DFT results

Crystal; Space group; Method; Aggregate compressional wave velocity VP [km/s]; Polycrystalline shear wave velocity [km/s]; θD from the mean sound velocity [K]
cubic Ti6SiAs; Pm-3; PET-MAD-S 1.6 (machine-learned potential); 5.958; 3.221; 429.7
GaAl3SbAs3; Pmm2; HSE06; 5.428; 3.137; 357.6
monoclinic TiTa2W3; P2/m; PBEsol; 4.653; 2.252; 297.6
monoclinic PbCd3Se2S2; C2; PBEsol; 2.798; 1.119; 124.0
cubic W3Pd; Pm-3n; PET-OMat-S (machine-learned potential); 4.362; 1.708; 229.1
tetragonal RhNi2Sn; P4/mmm; PBEsol; 5.455; 2.833; 397.9
tetragonal MgMnCo2; P4/mmm; PBEsol; 6.158; 3.478; 503.1
Zn4SnSiO8; F-43m; rigid-ion Morse (force field); 6.062; 2.918; 446.4